We ran r2SCAN meta-GGA on an In atom (bonded to 6 O; 3.64 Å from the defect) at interstitial H (charge +1; as a hydroxyl; nearest metals In at 2.6 Å, Ga at 2.6 Å, In at 2.7 Å, In at 3.1 Å and In at 3.2 Å) in amorphous In-Ga-Zn-O (In:Ga:Zn = 2:1:3) (remark: not checked against measurements; a learned potential made the glass; includes a lasting rearrangement of the glass; without the cell's charged background, about 0.2 eV higher per unit of positive charge; with the core hole its sign may differ) and found that its initial-state indium 1s core-electron binding energy minus its mean value in the film without defects is -0.35 eV and its initial-state In 1s core-level binding energy shift relative to the same atom in the defect-free structure is -0.01 eV.

When an O dangling bond (backed by two Hf) with added H near the interface of amorphous HfO2 on monolayer WS2 (1.2 Å into the amorphous HfO2 from interface 2) is calculated with HSE06+D3(BJ) (remark: one site in one model), the net spin magnetic moment in charge state 0 is 0.00 μB.

We ran r²SCAN ΔSCF on a Ga atom (neighbours O at 1.81, 1.82, 1.84 and 1.86 Å; nearest metal Ga at 3.12 Å) in amorphous Ga-Zn oxide (Ga:Zn = 2:1) (defect-free, quenched sample 8) (remark: not checked against measurements; a learned potential made the glass) and found that its Ga 2p BE shift vs. mean Ga BE of the defect-free film is 0.00 eV.

When a defect pair of the O vacancy and the O vacancy in ordered Hf0.5Zr0.5O2 (space group Pc) (on the O site with 2 Hf + 2 Zr neighbours at a mean 2.19 Å and the O site with 2 Hf + 2 Zr neighbours at a mean 2.19 Å, net spin 0 μB at charge 0 and 1 μB at charge -1, metastable configuration at charge 0) is calculated with HISS (remark: one charge is never the lowest (negative U); the host also self-traps holes; such values missed their lab check), the photon energy of vertical emission on hole capture at charge -1, if radiative is 4.89 eV and the vertical optical ionization energy, hole to the valence band, initial charge state 0 is 6.39 eV.

When Ge–O bond cleavage in Ge(OH)3-OSiH3 (a cluster model of SiGe oxide) by aqueous HF2⁻ (plus 6 explicit H2O, etchant conc. 1 M, proceeding associatively) is calculated with PBE0-D3(BJ)/SMD//B3LYP-D4 (remark: this method missed its lab check; the change with temperature is unreliable), the log10 of the Eyring rate constant per bond (s⁻¹) at 80 °C and 1 M etchant is 5.2.

When a defect pair of the O interstitial and the O interstitial in beta-Si3N4 (M_tot = 1 μ_B at q = -1, M_tot = 0 μ_B at q = -2) is calculated with r2SCAN meta-GGA (remark: this method missed its lab check), the transition level ε(−1/−2) measured from the VBM is 1.97 eV and the transition level ε(−1/−2) measured down from the CBM is 3.01 eV.

When an O atom (bonded to 3 In and 1 Zn; 2.81 Å from the defect) at an O vacancy holding one H (charge -1; as H on metal; the missing O was bonded to 2 In and 2 Zn; nearest metals Zn at 1.9 Å, In at 2.2 Å, In at 2.3 Å, Zn at 2.3 Å and Zn at 3.0 Å) in amorphous In-Ga-Zn-O (In:Ga:Zn = 3:1:1) is calculated with LAK on r²SCAN geometries (remark: such values missed their lab check; a learned potential made the glass; it may ionize in a larger cell; metals trap two of the electrons, and in HSE06 such forms are almost never as stable as charge +1), the ¹⁷O quadrupole coupling C_Q (eQV_zz/h) is 2.92 MHz.

When Ti(N(CH3)2)2Cl2 adsorbed on Al-terminated Al3Ti(110) precovered with 5.0 C2H5 per nm² (in-plane cell area 1.4 nm²) is calculated with rev-vdW-DF2 (remark: this method missed its lab check on clean surfaces), the ΔE_ads (negative for stable adsorption) is -0.52 eV.

We ran r²SCAN+rVV10 on a surface Ta atom (bonded to 10 Ta, and to Mo and 2 Cl of the adsorbate; level with the adsorbate-free surface's top heavy atom; one of 2 alike) beside intact adsorbed MoCl5 on bare Ta(110) (coverage 0.81 per nm²) (remark: at best metastable, as a reacted form is lower) and found that its min. Ta-Ta bond distance is 2.75 Å, its length of the longest tantalum–tantalum bond is 3.54 Å, its tantalum–molybdenum bond distance to the adsorbate is 2.62 Å and its tantalum–chlorine bond distance to the adsorbate is 2.73 Å.

When a Ru atom (bonded to 7 C, and to Ta of the surface) of intact adsorbed Ru(EtCp)2 on bare, distorted (100) surface of cubic TaN (θ = 0.65 nm⁻²) is calculated with RPBE ΔSCF on r²SCAN+rVV10 geometries (remark: not checked against measurements; the thin slab distorts; the surface is metastable, as it has a lower form; a lower magnetic state wasn't used; partly dissociated, with a bond stretched by over 18%; the slab is probably too thin, so it may be 0.4 eV off; a bond of the surface opens; less sure for a transition metal in a compound), the core-level Ru 3d5/2 binding-energy shift (relative to Ru bonded to 10 C in gaseous Ru(EtCp)2, after adding the adsorbate-free surface's work function) is -2.71 eV.

When gaseous Ru(acac)3 (name: tris(acetylacetonato)ruthenium) is calculated with binary-encounter-Bethe (BEB) theory on G0W0 levels//ωB97X-D3(BJ) (remark: not checked against measurements), the total electron-impact ionization cross section at 8 eV is 0.204 Å², the total electron-impact ionization cross section at 10 eV is 1.68 Å², the total electron-impact ionization cross section at 12 eV is 4.04 Å², the total electron-impact ionization cross section at 15 eV is 9.23 Å², the total electron-impact ionization cross section at 20 eV is 21.0 Å² and the total electron-impact ionization cross section at 30 eV is 38.2 Å².

When a defect pair of a P-on-In antisite defect and a P-on-In antisite defect in zinc-blende InP (charge -2, C1 symmetry, atom: one of the defect's two P, with 3 P as neighbours) is calculated with r2SCAN meta-GGA (remark: further local modes may be missing), the largest wavenumber from the one-atom partial Hessian (rest of the lattice frozen) is 383 1/cm, the Einstein-oscillator wavenumber ν̃_E for one atom vibrating along its second-stiffest axis in an otherwise rigid lattice is 361 1/cm and the single-atom vibrational frequency in the softest direction with all other atoms frozen is 254 1/cm.

We ran optB88-vdW//rev-vdW-DF2 on atomic H adsorbed on Al/Rh-terminated RhAl(110) precovered with 8.9 CH3 per nm² (in-plane cell area 1.01 nm²) (remark: the same calculation in rev-vdW-DF2 missed its lab check on clean surfaces) and found that its E_form (ref. H2(g)) is -0.05 eV and its ΔΔE_ads vs. clean surface (positive = weaker binding) is 0.38 eV.

When Ti on Ag's site in Ag (space group Fm-3m) is calculated with r2SCAN meta-GGA (remark: not checked against measurements), the dissolution energy of Ti, referenced to bulk Ti is 0.64 eV.

We ran PBEsol (partly with r²SCAN force constants) + T-matrix and Boltzmann transport on Ni on the Al site in wurtzite AlN (defect charge -1, spin moment 2 μB, concentration 1·10²⁰ cm⁻³, RTA solution at T = 300 K, neglecting scattering by free electrons and holes) (remark: the same calculation in r2SCAN missed its lab check on dopants that give free carriers; the defect's scattering is probably a little low; leaves out scattering by the defect's spin or reorientation; from a small supercell, whose images affect the defect strongly; sensitive to a small gap between the defect's levels) and found that its vibrational frequency below which modes carry 50% of the phonon heat flux is 5.0 THz and its MFP at the 50% point of the phonon thermal conductivity accumulation function is 91 nm.

We ran HSE06 hybrid DFT on a defect pair of Ca on the Hf site and F on the O site in m-HfO2 (charge 0, spin 1/2, on the O site with 3 Hf at a mean 2.08 Å, about C1 symmetry, nucleus: Hf with 7 O at 2.02 to 2.34 Å, 2.04 Å from the atom with the most spin) (remark: this charge is never the stable one; the isotropic part lacks core polarization) and found that its A_iso(¹⁷⁷Hf) is -26.8 MHz and its axial part (A∥ − A_iso)/2 of the ¹⁷⁷Hf hyperfine tensor is -1.08 MHz.